Computed values

rev-vdW-DF2//r2SCAN+rVV10 predicts that the reaction O-Ge(OEt)3* + Se(SiMe3)2 → O-Ge(OEt)2(Se(SiMe3))* + SiMe3(OEt) (ligand swap with a co-reactant; following O-H* + Ge(OEt)4 → O-Ge(OEt)3* + EtOH; the grafted Ge is bonded to one O of the surface) on α-cristobalite SiO2(101) with 4.9 single silanols per nm² (1.63 nm² cell) (remark: not checked against measurements) has an activation energy from the adsorbed state of 1.12 eV, an ETS relative to the separated reactants of 0.44 eV, an Ea,rev (from adsorbed products) of 1.48 eV and an overall barrier for reaction and desorption, taken as the largest uphill energy difference from any earlier to any later state of 1.12 eV.